r2SCAN+rVV10 with dielectric-dependent hybrid r2SCAN band edges predicts that the BeTe(100) (F4̄3m)/CuBr(100) (F4̄3m) interface, lattice match 2 (remark: not checked against measurements) has a band offset VBM(BeTe) − VBM(CuBr) of 0.29 eV and a band offset CBM(BeTe) − CBM(CuBr) of 0.34 eV.

r²SCAN predicts that In in place of Si at the interface of SiO2 on Si(001), graded model (1.69×10¹⁴ per cm²) (remark: energies inside the insulator are largely the cost of charging the slab; a lone dopant may differ; an idealized interface; this method failed its lab check) has a relative energy when substituting for Si in the bulk-like region of Si (main interface site = 0) of 0.32 eV, an energy at the substitutional site in the sixth Si atomic layer relative to the main interface site of 0.31 eV, a substitutional impurity energy in the third atomic plane of silicon, referenced to the principal interface site of 0.11 eV, an energy on the substitutional site in the first atomic layer of Si relative to the main interface site of 0.68 eV, a substitutional impurity energy in the second atomic plane of silicon, referenced to the principal interface site of 0.00 eV and a ΔE (substituting for Si in bulk SiO₂, relative to the main interface site) of 5.92 eV.